Calculated properties

We ran r²SCAN on Zn4Ag4PdMg in #166 and found that its magnetization M is 0.00 μB/atom. When AlK5S4 in #23 is calculated with r²SCAN, the magnetization M is 0.00 μB/atom. We ran PBE on MgPt8Ag in C2/m and found that its magnetization M is 0.00 μB/atom. When Sn2CuRuLa in #129 is calculated with r²SCAN, the magnetization M is 0.00 μB/atom. When Ba2ThN2 in P-3m1 is calculated with r²SCAN+rVV10 (remark: the magnetic order is undecided), the magnetization M is 0.02 μB/atom. We ran HSE06 on Y2CF2 in #164 and found that its magnetization M is 0.00 μB/atom. When ThCr2Si2-type Ir2CeSi2 is calculated with r²SCAN, the magnetization M is 0.00 μB/atom. When BiNi4Sb3 in #187 is calculated with r²SCAN, the magnetization M is 0.00 μB/atom. We ran PBE on CsCeRh5As2 in P4/mmm and found that its magnetization M is 0.00 μB/atom. We ran r²SCAN on HfEuN2 in #166 and found that its magnetization M is 0.00 μB/atom. When Nd2RhGe6 in Amm2 is calculated with r²SCAN (remark: 4f moments left out), the magnetization M is 0.00 μB/atom. We ran r²SCAN on BaCO3 in R-3c and found that its magnetization M is 0.00 μB/atom. When ZnBaCl4 in #60 is calculated with r²SCAN+rVV10, the magnetization M is 0.00 μB/atom. We ran PBE on B2 ScPt in Pm-3m and found that its magnetization M is 0.00 μB/atom. We ran r²SCAN on Th3Cu4Ge4 in Immm and found that its magnetization M is 0.00 μB/atom. We ran r²SCAN on Mo2ZrO8 in #164 and found that its magnetization M is 0.00 μB/atom. We ran r²SCAN+rVV10 on ZrHf3CsN5 in #186 and found that its magnetization M is 0.00 μB/atom. We ran r²SCAN on BiCaO2Br in #107 and found that its magnetization M is 0.00 μB/atom. We ran r²SCAN on Ba2HfZrO6 in Fm-3m and found that its magnetization M is 0.00 μB/atom. When Pb2Pt in #140 is calculated with r²SCAN+rVV10, the magnetization M is 0.00 μB/atom. When Na3YCl6 in P-31c is calculated with r²SCAN+rVV10, the magnetization M is 0.00 μB/atom. We ran r²SCAN on Co3Th in #12 (remark: the magnetic order is undecided) and found that its magnetization M is 0.85 μB/atom. When Sr2HfZrSb2 in P-4m2 is calculated with r²SCAN+rVV10, the magnetization M is 0.00 μB/atom. When BiNbO3Cl2 in C2/m is calculated with HSE06+D3, the magnetization M is 0.00 μB/atom. When PbCuCe in #186 is calculated with r²SCAN, the magnetization M is 0.00 μB/atom. When AlBeLiO3 in #186 is calculated with r²SCAN, the magnetization M is 0.00 μB/atom. When ZnK2O2 in #72 is calculated with r²SCAN, the magnetization M is 0.00 μB/atom. When ThAl2BaN4 in #4 is calculated with r²SCAN+rVV10, the magnetization M is 0.00 μB/atom. When Ni5Li4O7 in #164 is calculated with r²SCAN (remark: the magnetic order is undecided), the magnetization M is 0.00 μB/atom. We ran r²SCAN+rVV10 on NbGaPbO6 in #149 and found that its magnetization M is 0.00 μB/atom. When HfP2S6 in R3 is calculated with vdW-DF3-opt2, the magnetization M is 0.00 μB/atom. We ran PBE on Ni2CuS4 in #227 and found that its magnetization M is 0.00 μB/atom.